Computed values

a free-standing (001) film of 6 cation layers cut from polar orthorhombic (Pca21) ZrO2, polar axis c, bare, faces named by its polarization as cut by r2SCAN+rVV10 (remark: not checked against measurements; the film left that phase as it relaxed, and what it became depends on the search) -> mean bond length of oxygen with 4 cation neighbours on the negatively polarised face 2.25 Å, mean atoms-in-molecules (AIM) charge per O atom bonded to 4 cations at the negative (P−) polar face -1.38 e